Relaxed structures from a DFT study of an N vacancy near the interface of pseudomorphic Al0.5Ga0.5N on GaN(0001)

They can include metastable forms and reference structures, such as a clean host or a free molecule. Learned potentials proposed many of the starting structures, and made any amorphous part.

A periodic cell (Al40Ga120N159, charge -4, net moment 1 μB), relaxed in r2SCAN:
319
Lattice="12.7344 0 0 0 11.0283 0 0 0 25.6158" pbc="T T T"
N 0.007 1.84 0.718
N 3.186 1.835 0.665
N 6.375 1.836 0.713
N 9.555 1.836 0.671
N 1.594 4.594 0.665
N 4.783 4.593 0.713
N 7.965 4.592 0.666
N 11.151 4.596 0.718
N 0.004 7.351 0.667
N 3.191 7.352 0.712
N 6.373 7.35 0.665
N 9.561 7.353 0.716
N 1.597 10.11 0.715
N 4.778 10.108 0.664
N 7.968 10.11 0.714
N 11.146 10.108 0.67
Ga 4.774 0.915 1.336
Ga 11.143 0.915 1.342
Ga 3.181 3.671 1.335
Ga 6.381 3.676 1.347
Ga 9.553 3.672 1.341
Ga 1.592 6.429 1.336
Ga 4.788 6.435 1.345
Ga 7.963 6.428 1.334
Ga 0 9.185 1.341
Ga 3.195 9.193 1.347
Ga 6.368 9.188 1.331
Ga 1.603 0.921 1.352
Ga 7.971 0.921 1.352
Ga 0.013 3.68 1.355
Ga 11.157 6.436 1.355
Ga 9.563 9.193 1.353
N 1.603 0.919 3.298
N 4.782 0.917 3.285
N 7.973 0.917 3.299
N 11.153 0.916 3.295
N 0.016 3.678 3.302
N 3.187 3.671 3.283
N 6.386 3.67 3.291
N 9.563 3.672 3.293
N 1.602 6.43 3.284
N 4.793 6.43 3.289
N 7.976 6.428 3.283
N 11.162 6.433 3.302
N 0.008 9.185 3.291
N 3.196 9.191 3.291
N 6.377 9.191 3.279
N 9.565 9.189 3.3
Ga 0.011 1.839 3.947
Ga 3.194 1.836 3.945
Ga 6.376 1.831 3.94
Ga 9.563 1.836 3.948
Ga 4.786 4.583 3.923
Ga 7.972 4.593 3.941
Ga 11.156 4.594 3.947
Ga 3.195 7.35 3.932
Ga 9.566 7.349 3.943
Ga 6.388 7.354 3.925
Ga 1.601 10.107 3.941
Ga 4.787 10.107 3.939
Ga 7.968 10.105 3.941
Ga 11.156 10.107 3.949
Ga 1.606 4.6 3.952
Ga 0.02 7.349 3.955
N 0.012 1.844 5.898
N 3.195 1.832 5.893
N 6.376 1.824 5.89
N 9.562 1.836 5.898
N 1.61 4.607 5.901
N 4.789 4.569 5.86
N 7.974 4.591 5.89
N 11.159 4.595 5.898
N 0.031 7.348 5.904
N 3.21 7.348 5.87
N 9.574 7.349 5.893
N 6.402 7.358 5.861
N 1.6 10.107 5.885
N 4.789 10.105 5.882
N 7.971 10.104 5.892
N 11.154 10.109 5.899
Ga 1.603 0.913 6.542
Ga 4.782 0.906 6.548
Ga 7.968 0.911 6.54
Ga 11.158 0.92 6.545
Ga 3.195 3.674 6.539
Ga 6.379 3.665 6.53
Ga 9.567 3.676 6.54
Ga 4.81 6.417 6.487
Ga 7.976 6.431 6.535
Ga 11.17 6.434 6.548
Ga 0.015 9.187 6.546
Ga 3.197 9.179 6.54
Ga 6.373 9.184 6.537
Ga 9.562 9.186 6.542
Ga 0.024 3.685 6.553
Ga 1.639 6.447 6.581
N 4.875 6.374 8.381
N 1.596 0.923 8.489
N 4.779 0.904 8.5
N 7.97 0.904 8.495
N 11.156 0.922 8.498
N 6.397 3.643 8.478
N 0.028 3.694 8.506
N 3.192 3.674 8.485
N 9.571 3.671 8.493
N 7.996 6.425 8.484
N 11.175 6.437 8.499
N 1.665 6.465 8.528
N 0.005 9.19 8.491
N 3.187 9.19 8.464
N 6.366 9.181 8.487
N 9.558 9.186 8.497
Ga 3.188 1.841 9.133
Ga 6.369 1.815 9.136
Ga 9.557 1.833 9.129
Ga 0.015 1.852 9.14
Ga 4.801 4.58 9.105
Ga 7.97 4.587 9.122
Ga 11.161 4.6 9.136
Ga 6.38 7.33 9.118
Ga 9.574 7.344 9.137
Ga 1.606 10.101 9.135
Ga 7.951 10.091 9.133
Ga 11.154 10.107 9.134
Ga 1.627 4.64 9.168
Ga 0.053 7.352 9.157
Ga 4.75 10.079 9.156
Ga 3.35 7.331 9.298
N 6.349 1.79 11.094
N 9.536 1.834 11.088
N 3.168 1.85 11.09
N 12.711 1.888 11.098
N 4.804 4.509 11.052
N 7.96 4.579 11.08
N 11.13 4.602 11.097
N 1.607 4.685 11.116
N 6.353 7.327 11.072
N 9.53 7.342 11.095
N 12.71 7.36 11.097
N 4.681 10.045 11.11
N 7.92 10.086 11.093
N 11.108 10.121 11.091
N 1.502 10.187 11.076
Ga 4.563 6.442 11.5
Ga 4.729 0.868 11.715
Ga 7.944 0.896 11.708
Ga 11.137 0.93 11.717
Ga 1.571 0.951 11.711
Ga 6.367 3.646 11.702
Ga 0.024 3.74 11.712
Ga 3.175 3.708 11.71
Ga 9.547 3.674 11.719
Ga 7.921 6.422 11.712
Ga 11.145 6.444 11.713
Ga 2.972 8.983 11.696
Ga 6.297 9.153 11.705
Ga 9.524 9.182 11.706
Ga 12.712 9.192 11.716
Ga 1.76 6.664 11.815
N 4.782 6.463 13.63
N 4.73 0.905 13.697
N 7.979 0.935 13.672
N 11.096 0.905 13.697
N 1.605 0.951 13.679
N 0.015 3.699 13.681
N 3.138 3.662 13.698
N 6.39 3.692 13.667
N 9.508 3.659 13.698
N 7.91 6.411 13.693
N 11.15 6.457 13.682
N 3.196 9.235 13.727
N 6.317 9.173 13.691
N 9.563 9.209 13.672
N 12.679 9.178 13.706
N 1.509 6.404 13.825
Ga 4.76 4.627 14.236
Al 6.329 7.344 14.23
Al 3.172 1.846 14.259
Ga 6.35 1.841 14.264
Al 9.536 1.839 14.261
Ga 12.721 1.847 14.272
Al 1.577 4.598 14.279
Al 7.943 4.596 14.257
Ga 11.134 4.603 14.276
Ga 3.166 7.357 14.255
Ga 9.527 7.352 14.269
Al 12.709 7.357 14.289
Ga 1.579 10.116 14.276
Al 4.753 10.111 14.257
Ga 7.935 10.104 14.266
Al 11.125 10.112 14.261
N 3.14 1.819 16.167
N 9.503 1.822 16.165
N 0.013 1.858 16.246
N 6.387 1.858 16.239
N 1.547 4.561 16.189
N 4.795 4.615 16.23
N 7.914 4.578 16.162
N 11.159 4.616 16.249
N 6.32 7.334 16.152
N 12.669 7.347 16.195
N 9.562 7.372 16.243
N 4.739 10.097 16.172
N 7.976 10.128 16.239
N 11.089 10.096 16.167
N 3.204 7.372 16.256
N 1.599 10.135 16.256
Al 1.583 0.926 16.794
Ga 4.758 0.915 16.793
Al 7.949 0.922 16.788
Ga 11.12 0.917 16.796
Ga 3.172 3.673 16.793
Al 6.356 3.682 16.782
Ga 9.529 3.675 16.795
Al 12.725 3.678 16.8
Ga 1.571 6.431 16.775
Al 4.764 6.438 16.78
Ga 7.93 6.433 16.788
Al 11.126 6.44 16.801
Al 3.175 9.195 16.777
Ga 6.346 9.183 16.789
Al 9.539 9.195 16.791
Ga 12.709 9.196 16.804
N 1.618 0.946 18.695
N 7.986 0.94 18.689
N 0.022 3.697 18.699
N 6.395 3.698 18.686
N 4.805 6.454 18.687
N 11.163 6.454 18.699
N 3.21 9.216 18.687
N 9.577 9.212 18.692
N 4.736 0.903 18.764
N 11.1 0.902 18.765
N 3.147 3.659 18.765
N 9.508 3.658 18.763
N 1.548 6.416 18.759
N 7.916 6.415 18.76
N 6.327 9.171 18.762
N 12.69 9.177 18.772
Al 3.172 1.839 19.323
Ga 6.367 1.845 19.32
Al 9.537 1.836 19.323
Ga 12.733 1.844 19.326
Al 1.58 4.596 19.317
Ga 4.776 4.602 19.32
Al 7.945 4.594 19.32
Ga 11.139 4.6 19.327
Al 6.353 7.35 19.32
Ga 3.181 7.358 19.309
Ga 9.546 7.358 19.324
Al 12.722 7.351 19.319
Ga 1.593 10.117 19.32
Al 4.762 10.107 19.317
Ga 7.956 10.114 19.322
Al 11.128 10.109 19.326
N 3.143 1.818 21.216
N 9.51 1.818 21.216
N 1.551 4.575 21.213
N 7.918 4.575 21.214
N 6.327 7.332 21.214
N 12.693 7.332 21.215
N 4.735 10.089 21.212
N 11.1 10.09 21.218
N 0.026 1.856 21.29
N 6.396 1.858 21.286
N 4.804 4.614 21.286
N 11.169 4.614 21.29
N 3.211 7.371 21.281
N 9.577 7.372 21.289
N 1.619 10.129 21.287
N 7.986 10.129 21.287
Al 1.593 0.922 21.856
Ga 4.762 0.914 21.852
Al 7.96 0.923 21.856
Ga 11.129 0.915 21.858
Al 0.002 3.68 21.856
Ga 3.17 3.672 21.852
Al 6.368 3.68 21.855
Ga 9.537 3.671 21.856
Ga 1.579 6.429 21.85
Al 4.775 6.437 21.852
Ga 7.945 6.428 21.855
Al 11.144 6.437 21.855
Al 3.185 9.193 21.852
Ga 6.353 9.185 21.852
Al 9.551 9.194 21.857
Ga 12.721 9.185 21.853
N 1.629 0.941 23.747
N 7.998 0.941 23.747
N 0.038 3.698 23.747
N 6.406 3.697 23.746
N 4.813 6.455 23.744
N 11.181 6.455 23.747
N 3.221 9.212 23.744
N 9.589 9.212 23.748
N 4.741 0.899 23.809
N 11.108 0.899 23.814
N 3.149 3.656 23.809
N 9.517 3.655 23.812
N 1.558 6.413 23.808
N 7.926 6.412 23.811
N 6.333 9.17 23.809
N 12.7 9.17 23.811
Ga 0.007 1.842 24.389
Al 3.181 1.836 24.391
Ga 6.374 1.84 24.385
Al 9.549 1.836 24.395
Al 1.59 4.594 24.391
Ga 4.782 4.598 24.384
Al 7.958 4.593 24.392
Ga 11.15 4.599 24.388
Al 6.365 7.35 24.39
Ga 3.19 7.356 24.383
Ga 9.559 7.356 24.387
Al 12.733 7.35 24.392
Ga 1.598 10.112 24.386
Al 4.773 10.107 24.389
Ga 7.966 10.113 24.386
Al 11.141 10.107 24.395

A periodic cell (Al40Ga120N159, charge -4, net moment 1 μB), relaxed in r2SCAN:
319
Lattice="12.7344 0 0 0 11.0283 0 0 0 25.6158" pbc="T T T"
N 0.001 1.848 0.715
N 3.183 1.845 0.664
N 6.372 1.846 0.714
N 9.55 1.843 0.671
N 1.591 4.6 0.666
N 4.779 4.602 0.713
N 7.96 4.6 0.669
N 11.146 4.603 0.718
N -0.001 7.356 0.666
N 3.187 7.359 0.712
N 6.369 7.356 0.665
N 9.555 7.359 0.717
N 1.593 10.117 0.713
N 4.776 10.115 0.664
N 7.964 10.117 0.714
N 11.141 10.115 0.668
Ga 1.598 0.932 1.346
Ga 4.771 0.925 1.331
Ga 11.139 0.922 1.341
Ga 3.179 3.681 1.337
Ga 9.547 3.679 1.342
Ga 1.587 6.436 1.336
Ga 4.783 6.443 1.347
Ga 7.957 6.436 1.34
Ga 3.191 9.201 1.345
Ga 6.365 9.192 1.332
Ga 12.728 9.191 1.335
Ga 7.966 0.928 1.353
Ga 0.008 3.688 1.354
Ga 6.375 3.687 1.351
Ga 11.151 6.443 1.356
Ga 9.558 9.199 1.354
N 1.596 0.939 3.289
N 4.778 0.936 3.28
N 7.965 0.93 3.3
N 11.145 0.929 3.293
N 0.007 3.693 3.302
N 3.183 3.69 3.288
N 6.375 3.69 3.297
N 9.554 3.686 3.295
N 1.594 6.444 3.284
N 4.783 6.446 3.291
N 7.964 6.442 3.291
N 11.15 6.446 3.303
N 3.189 9.207 3.288
N 6.374 9.198 3.279
N 9.556 9.2 3.301
N 12.731 9.196 3.284
Ga 9.555 1.849 3.948
Ga 0.002 1.854 3.941
Ga 3.188 1.853 3.939
Ga 6.37 1.851 3.94
Ga 4.777 4.607 3.939
Ga 7.964 4.608 3.948
Ga 11.146 4.608 3.948
Ga 3.187 7.364 3.931
Ga 6.373 7.364 3.941
Ga 9.555 7.361 3.949
Ga 1.587 10.126 3.921
Ga 4.787 10.126 3.923
Ga 7.961 10.118 3.942
Ga 11.147 10.119 3.946
Ga 1.598 4.614 3.953
Ga 0.01 7.362 3.952
N 3.186 1.856 5.886
N 6.372 1.855 5.889
N 9.553 1.852 5.899
N 12.732 1.864 5.891
N 1.599 4.626 5.903
N 4.777 4.61 5.884
N 7.963 4.612 5.898
N 11.146 4.613 5.899
N 0.015 7.364 5.901
N 3.191 7.379 5.869
N 6.374 7.367 5.884
N 9.556 7.363 5.901
N 1.573 10.137 5.859
N 4.797 10.136 5.859
N 7.962 10.121 5.893
N 11.142 10.124 5.896
Ga 1.591 0.939 6.529
Ga 4.778 0.934 6.534
Ga 7.959 0.93 6.54
Ga 11.148 0.934 6.542
Ga 0.01 3.703 6.548
Ga 3.187 3.695 6.542
Ga 6.366 3.694 6.539
Ga 9.555 3.692 6.544
Ga 4.772 6.455 6.542
Ga 0.005 9.202 6.538
Ga 3.186 9.231 6.482
Ga 6.365 9.2 6.538
Ga 9.552 9.202 6.544
Ga 1.624 6.469 6.58
Ga 7.957 6.45 6.551
Ga 11.156 6.451 6.554
N 3.181 9.312 8.375
N 4.783 0.95 8.482
N 7.96 0.922 8.495
N 11.147 0.931 8.495
N 1.582 0.961 8.476
N 0.011 3.71 8.499
N 3.185 3.694 8.486
N 6.374 3.687 8.488
N 9.557 3.686 8.498
N 4.776 6.447 8.468
N 7.959 6.447 8.504
N 1.651 6.486 8.528
N 11.161 6.452 8.508
N -0.001 9.199 8.483
N 6.362 9.194 8.487
N 9.55 9.198 8.498
Ga 9.552 1.843 9.13
Ga 0.002 1.868 9.135
Ga 3.183 1.859 9.124
Ga 6.366 1.851 9.134
Ga 4.772 4.622 9.133
Ga 7.959 4.606 9.132
Ga 11.15 4.612 9.138
Ga 9.555 7.356 9.142
Ga 1.59 10.141 9.104
Ga 4.762 10.129 9.118
Ga 7.947 10.104 9.133
Ga 11.15 10.113 9.132
Ga 1.615 4.647 9.154
Ga 6.335 7.349 9.158
Ga 0.047 7.361 9.168
Ga 3.243 7.519 9.292
N 3.175 1.829 11.08
N 6.367 1.802 11.092
N 9.544 1.827 11.089
N 12.711 1.856 11.094
N 4.799 4.498 11.075
N 1.59 4.593 11.097
N 7.962 4.582 11.089
N 11.132 4.593 11.098
N 0.053 7.322 11.114
N 6.287 7.305 11.111
N 9.536 7.33 11.102
N 4.745 10.097 11.071
N 7.935 10.075 11.093
N 11.129 10.094 11.089
N 1.523 10.17 11.052
Ga 3.076 8.985 11.491
Ga 1.58 0.928 11.703
Ga 4.751 0.883 11.71
Ga 7.952 0.888 11.705
Ga 11.14 0.905 11.714
Ga 6.374 3.645 11.711
Ga 0.008 3.699 11.713
Ga 3.176 3.67 11.715
Ga 9.548 3.67 11.722
Ga 4.508 6.367 11.705
Ga 7.907 6.424 11.72
Ga 11.175 6.437 11.711
Ga 6.307 9.148 11.705
Ga 0.013 9.162 11.708
Ga 9.539 9.171 11.707
Ga 1.863 6.484 11.816
N 3.214 9.173 13.617
N 1.618 0.923 13.67
N 4.738 0.883 13.692
N 7.989 0.917 13.67
N 11.104 0.885 13.694
N 3.147 3.636 13.705
N 9.517 3.643 13.7
N 0.024 3.674 13.681
N 6.402 3.668 13.677
N 4.827 6.417 13.736
N 7.927 6.397 13.701
N 11.164 6.438 13.679
N 6.331 9.152 13.691
N 9.577 9.194 13.673
N 12.695 9.157 13.696
N 1.523 6.375 13.826
Ga 1.613 10.073 14.232
Al 4.751 10.075 14.225
Al 3.179 1.819 14.258
Ga 6.361 1.815 14.267
Al 9.546 1.822 14.26
Ga 12.733 1.819 14.269
Al 1.584 4.57 14.289
Ga 4.775 4.577 14.278
Al 7.953 4.58 14.264
Ga 11.144 4.585 14.276
Ga 3.181 7.329 14.253
Al 6.361 7.33 14.261
Ga 9.545 7.335 14.268
Al 12.726 7.336 14.277
Ga 7.947 10.088 14.265
Al 11.142 10.092 14.257
N 4.737 10.073 16.148
N 0.023 1.838 16.243
N 3.148 1.798 16.165
N 6.394 1.837 16.241
N 9.513 1.807 16.164
N 1.556 4.541 16.194
N 7.922 4.562 16.169
N 11.169 4.599 16.249
N 6.34 7.324 16.174
N 12.681 7.329 16.187
N 9.575 7.356 16.243
N 1.619 10.111 16.227
N 7.986 10.114 16.239
N 11.102 10.079 16.163
N 4.803 4.586 16.257
N 3.212 7.358 16.255
Al 1.593 0.9 16.783
Ga 4.764 0.891 16.786
Al 7.959 0.906 16.79
Ga 11.13 0.9 16.794
Ga 3.176 3.648 16.804
Al 6.368 3.661 16.794
Ga 9.539 3.659 16.796
Al 12.733 3.659 16.801
Ga 1.58 6.415 16.774
Al 4.776 6.422 16.777
Ga 7.947 6.418 16.797
Al 11.139 6.425 16.799
Al 3.183 9.176 16.78
Ga 6.352 9.175 16.789
Al 9.55 9.18 16.789
Ga 12.725 9.179 16.791
N 1.624 0.929 18.687
N 7.993 0.929 18.69
N 0.028 3.683 18.699
N 6.404 3.684 18.694
N 4.811 6.442 18.687
N 11.172 6.442 18.698
N 3.217 9.204 18.687
N 9.584 9.201 18.69
N 4.741 0.889 18.759
N 11.106 0.89 18.762
N 3.15 3.644 18.771
N 9.515 3.647 18.764
N 1.555 6.404 18.758
N 7.926 6.404 18.766
N 6.332 9.164 18.761
N 12.699 9.166 18.764
Ga 0.006 1.83 19.323
Al 3.177 1.823 19.322
Ga 6.372 1.831 19.321
Al 9.543 1.826 19.323
Al 1.585 4.585 19.318
Ga 4.782 4.591 19.319
Al 7.953 4.583 19.324
Ga 11.146 4.589 19.327
Ga 3.188 7.346 19.309
Al 6.359 7.341 19.318
Ga 9.555 7.348 19.325
Al 12.729 7.341 19.316
Ga 1.598 10.104 19.32
Al 4.768 10.097 19.32
Ga 7.963 10.104 19.321
Al 11.136 10.098 19.322
N 3.146 1.81 21.215
N 9.513 1.813 21.216
N 1.554 4.569 21.213
N 7.922 4.569 21.217
N 6.33 7.327 21.213
N 12.696 7.327 21.212
N 4.738 10.084 21.214
N 11.104 10.084 21.215
N 0.03 1.85 21.288
N 6.398 1.851 21.287
N 4.807 4.609 21.286
N 11.172 4.609 21.29
N 3.214 7.366 21.281
N 9.581 7.367 21.289
N 1.622 10.123 21.286
N 7.99 10.123 21.287
Ga 1.582 6.424 21.85
Al 1.595 0.917 21.856
Ga 4.765 0.908 21.854
Al 7.963 0.918 21.856
Ga 11.132 0.909 21.856
Al 0.004 3.675 21.855
Ga 3.173 3.667 21.851
Al 6.371 3.675 21.855
Ga 9.54 3.666 21.858
Al 4.778 6.432 21.851
Ga 7.948 6.424 21.855
Al 11.147 6.433 21.855
Al 3.187 9.188 21.852
Ga 6.356 9.18 21.852
Al 9.554 9.189 21.857
Ga 12.724 9.18 21.853
N 1.629 0.941 23.747
N 7.997 0.941 23.747
N 0.037 3.698 23.746
N 6.405 3.698 23.746
N 4.813 6.455 23.744
N 11.18 6.455 23.747
N 3.221 9.212 23.744
N 9.588 9.212 23.747
N 4.741 0.9 23.81
N 11.107 0.9 23.812
N 3.149 3.657 23.808
N 9.517 3.656 23.813
N 1.557 6.414 23.808
N 7.925 6.413 23.811
N 6.333 9.171 23.809
N 12.699 9.171 23.81
Ga 0.005 1.843 24.387
Al 3.181 1.839 24.39
Ga 6.374 1.843 24.386
Al 9.548 1.838 24.395
Al 1.589 4.595 24.39
Ga 4.781 4.599 24.384
Al 7.957 4.595 24.394
Ga 11.149 4.6 24.389
Ga 3.19 7.356 24.383
Al 6.365 7.351 24.39
Ga 9.558 7.356 24.388
Al 12.732 7.351 24.391
Ga 1.597 10.113 24.384
Al 4.773 10.109 24.39
Ga 7.966 10.114 24.386
Al 11.139 10.109 24.393

A periodic cell (Al40Ga120N159, charge -3), relaxed in r2SCAN:
319
Lattice="12.7344 0 0 0 11.0283 0 0 0 25.6158" pbc="T T T"
N 0.01 1.834 0.72
N 3.187 1.829 0.67
N 6.375 1.831 0.715
N 9.557 1.832 0.671
N 1.596 4.59 0.669
N 4.784 4.589 0.715
N 7.966 4.588 0.667
N 11.153 4.591 0.718
N 0.006 7.348 0.671
N 3.192 7.348 0.715
N 6.374 7.347 0.668
N 9.563 7.349 0.716
N 1.6 10.105 0.718
N 4.779 10.104 0.667
N 7.969 10.105 0.716
N 11.149 10.104 0.673
Ga 4.776 0.909 1.34
Ga 11.146 0.911 1.342
Ga 3.182 3.665 1.335
Ga 6.382 3.671 1.345
Ga 9.555 3.667 1.339
Ga 1.594 6.424 1.338
Ga 4.789 6.43 1.346
Ga 7.965 6.424 1.332
Ga 0.003 9.181 1.344
Ga 6.368 9.185 1.334
Ga 1.604 0.915 1.357
Ga 7.973 0.917 1.351
Ga 0.014 3.674 1.355
Ga 11.159 6.431 1.353
Ga 3.196 9.188 1.351
Ga 9.565 9.189 1.351
N 1.607 0.907 3.306
N 4.784 0.905 3.292
N 7.976 0.911 3.298
N 11.157 0.91 3.295
N 0.019 3.669 3.303
N 3.19 3.661 3.285
N 6.389 3.66 3.289
N 9.567 3.666 3.291
N 1.606 6.422 3.288
N 4.796 6.422 3.292
N 7.98 6.42 3.281
N 11.166 6.426 3.301
N 0.015 9.179 3.298
N 3.199 9.181 3.296
N 6.377 9.187 3.284
N 9.568 9.183 3.299
Ga 0.015 1.83 3.947
Ga 3.197 1.827 3.948
Ga 6.378 1.822 3.939
Ga 9.566 1.829 3.944
Ga 1.609 4.59 3.95
Ga 4.789 4.573 3.918
Ga 7.976 4.584 3.936
Ga 11.16 4.586 3.943
Ga 3.199 7.341 3.934
Ga 6.393 7.347 3.92
Ga 9.571 7.343 3.937
Ga 4.785 10.097 3.95
Ga 7.972 10.099 3.938
Ga 11.16 10.101 3.947
Ga 0.024 7.342 3.953
Ga 1.609 10.095 3.953
N 0.021 1.832 5.901
N 3.199 1.821 5.898
N 6.378 1.811 5.891
N 9.567 1.827 5.895
N 1.614 4.595 5.902
N 4.795 4.554 5.858
N 7.978 4.579 5.885
N 11.166 4.584 5.896
N 0.036 7.34 5.906
N 3.217 7.331 5.878
N 9.582 7.342 5.887
N 6.411 7.35 5.858
N 1.619 10.087 5.907
N 4.781 10.087 5.902
N 7.976 10.096 5.89
N 11.162 10.102 5.898
Ga 1.61 0.9 6.546
Ga 4.785 0.894 6.549
Ga 7.975 0.904 6.536
Ga 11.162 0.913 6.541
Ga 3.2 3.663 6.536
Ga 6.386 3.652 6.524
Ga 9.573 3.667 6.534
Ga 4.826 6.401 6.468
Ga 7.988 6.421 6.521
Ga 11.174 6.424 6.54
Ga 0.019 9.18 6.546
Ga 6.38 9.178 6.532
Ga 9.568 9.179 6.536
Ga 0.028 3.674 6.551
Ga 1.64 6.432 6.572
Ga 3.203 9.146 6.575
N 4.911 6.352 8.365
N 1.607 0.899 8.499
N 4.777 0.883 8.507
N 7.975 0.9 8.492
N 11.162 0.919 8.496
N 6.404 3.628 8.477
N 0.037 3.684 8.51
N 3.196 3.666 8.489
N 9.578 3.666 8.488
N 8.015 6.414 8.471
N 11.182 6.428 8.492
N 1.669 6.454 8.531
N 3.197 9.11 8.537
N 0.011 9.186 8.494
N 6.373 9.18 8.484
N 9.564 9.182 8.493
Ga 0.021 1.841 9.139
Ga 3.192 1.831 9.134
Ga 6.372 1.802 9.132
Ga 9.562 1.83 9.126
Ga 4.813 4.559 9.096
Ga 7.979 4.579 9.114
Ga 11.166 4.593 9.132
Ga 0.046 7.35 9.142
Ga 6.417 7.331 9.089
Ga 9.584 7.342 9.129
Ga 1.613 10.08 9.149
Ga 7.96 10.091 9.128
Ga 11.155 10.107 9.13
Ga 1.629 4.629 9.169
Ga 4.758 10.062 9.167
Ga 3.379 7.231 9.256
N 6.405 7.354 11.045
N 6.338 1.802 11.093
N 9.536 1.843 11.084
N 3.169 1.859 11.091
N 12.726 1.891 11.099
N 4.792 4.559 11.055
N 7.959 4.583 11.073
N 11.135 4.606 11.094
N 1.622 4.734 11.126
N 9.533 7.353 11.088
N 12.669 7.388 11.083
N 4.666 10.026 11.124
N 7.922 10.105 11.089
N 11.106 10.139 11.087
N 1.528 10.157 11.095
Ga 4.662 6.504 11.431
Ga 1.577 0.945 11.715
Ga 4.726 0.869 11.718
Ga 7.943 0.913 11.708
Ga 11.136 0.946 11.719
Ga 0.032 3.749 11.714
Ga 3.175 3.717 11.71
Ga 6.36 3.662 11.697
Ga 9.547 3.678 11.717
Ga 7.942 6.423 11.708
Ga 11.127 6.445 11.715
Ga 6.312 9.173 11.705
Ga 9.523 9.194 11.704
Ga 12.692 9.214 11.722
Ga 1.65 6.705 11.792
Ga 2.984 9.004 11.793
N 4.744 6.488 13.541
N 4.725 0.914 13.697
N 7.972 0.946 13.671
N 11.092 0.915 13.697
N 1.601 0.959 13.68
N 0.012 3.711 13.678
N 3.132 3.673 13.691
N 6.381 3.708 13.659
N 9.503 3.667 13.694
N 7.897 6.42 13.684
N 11.143 6.465 13.68
N 6.31 9.184 13.686
N 9.557 9.218 13.669
N 12.672 9.188 13.708
N 1.508 6.422 13.783
N 3.184 9.252 13.763
Ga 4.75 4.645 14.215
Al 6.31 7.354 14.206
Al 9.531 1.848 14.263
Al 3.167 1.856 14.262
Ga 6.345 1.853 14.265
Ga 12.716 1.858 14.274
Al 1.571 4.61 14.27
Al 7.938 4.604 14.254
Ga 11.126 4.61 14.277
Ga 3.154 7.37 14.269
Ga 9.518 7.362 14.271
Al 12.699 7.368 14.291
Ga 1.559 10.136 14.298
Al 4.753 10.127 14.27
Ga 7.931 10.114 14.268
Al 11.116 10.122 14.266
N 6.301 7.335 16.128
N 3.135 1.829 16.167
N 9.498 1.829 16.165
N 0.009 1.867 16.246
N 6.38 1.868 16.235
N 1.541 4.576 16.178
N 4.789 4.633 16.208
N 7.909 4.585 16.157
N 11.153 4.623 16.247
N 9.554 7.379 16.241
N 12.668 7.351 16.19
N 4.734 10.106 16.176
N 7.968 10.134 16.238
N 11.084 10.103 16.169
N 3.198 7.376 16.251
N 1.591 10.144 16.265
Al 1.578 0.937 16.801
Ga 4.753 0.926 16.798
Al 7.943 0.929 16.79
Ga 11.116 0.925 16.799
Ga 3.167 3.686 16.788
Al 6.349 3.693 16.777
Ga 9.524 3.681 16.796
Al 12.721 3.688 16.8
Ga 1.565 6.438 16.788
Al 4.758 6.444 16.788
Ga 7.92 6.44 16.781
Al 11.12 6.445 16.802
Al 3.17 9.203 16.783
Ga 6.34 9.185 16.787
Al 9.532 9.202 16.794
Ga 12.701 9.201 16.811
N 7.981 0.945 18.689
N 1.615 0.952 18.698
N 0.02 3.703 18.698
N 6.387 3.705 18.68
N 4.8 6.459 18.689
N 11.159 6.459 18.698
N 3.205 9.219 18.688
N 9.572 9.217 18.692
N 4.732 0.909 18.764
N 11.097 0.907 18.766
N 3.144 3.666 18.759
N 9.503 3.663 18.762
N 1.545 6.421 18.762
N 7.909 6.421 18.753
N 6.323 9.172 18.757
N 12.686 9.18 18.775
Al 3.169 1.845 19.325
Al 9.533 1.841 19.325
Ga 12.729 1.849 19.329
Ga 6.363 1.851 19.321
Al 1.577 4.6 19.321
Ga 4.772 4.607 19.324
Al 7.939 4.599 19.318
Ga 11.135 4.605 19.328
Ga 3.178 7.364 19.318
Al 6.349 7.354 19.324
Ga 9.54 7.362 19.324
Al 12.717 7.355 19.325
Ga 1.589 10.121 19.324
Al 4.759 10.111 19.318
Ga 7.951 10.118 19.323
Al 11.123 10.113 19.33
N 3.141 1.821 21.218
N 9.508 1.82 21.217
N 1.55 4.577 21.216
N 7.915 4.578 21.213
N 6.324 7.334 21.216
N 12.691 7.334 21.218
N 4.733 10.091 21.213
N 11.098 10.092 21.221
N 0.024 1.859 21.292
N 6.393 1.86 21.286
N 4.801 4.616 21.287
N 11.167 4.615 21.29
N 3.209 7.373 21.285
N 9.574 7.373 21.288
N 1.617 10.131 21.289
N 7.983 10.13 21.287
Al 1.591 0.924 21.858
Ga 4.761 0.916 21.854
Al 7.957 0.924 21.857
Ga 11.127 0.917 21.86
Al -0.001 3.681 21.858
Ga 3.168 3.674 21.857
Al 6.366 3.681 21.857
Ga 9.534 3.673 21.856
Ga 1.577 6.43 21.855
Al 4.774 6.438 21.856
Ga 7.943 6.43 21.857
Al 11.141 6.438 21.858
Al 3.183 9.195 21.855
Ga 6.351 9.187 21.855
Al 9.548 9.195 21.859
Ga 12.719 9.187 21.857
N 1.628 0.939 23.75
N 7.996 0.939 23.748
N 0.037 3.696 23.75
N 6.404 3.696 23.748
N 4.812 6.453 23.748
N 11.18 6.454 23.749
N 3.22 9.21 23.747
N 9.588 9.211 23.75
N 4.741 0.897 23.81
N 11.108 0.898 23.816
N 3.149 3.654 23.813
N 9.517 3.654 23.812
N 1.558 6.412 23.812
N 7.925 6.411 23.812
N 6.333 9.169 23.811
N 12.7 9.169 23.813
Ga 0.007 1.84 24.39
Al 3.181 1.833 24.394
Ga 6.373 1.838 24.386
Al 9.549 1.835 24.395
Al 1.589 4.592 24.393
Ga 4.782 4.596 24.386
Al 7.958 4.591 24.392
Ga 11.15 4.597 24.388
Al 6.365 7.349 24.392
Al 12.733 7.349 24.394
Ga 3.19 7.354 24.386
Ga 9.559 7.354 24.387
Ga 1.598 10.111 24.388
Al 4.772 10.106 24.392
Ga 7.966 10.111 24.387
Al 11.141 10.106 24.396
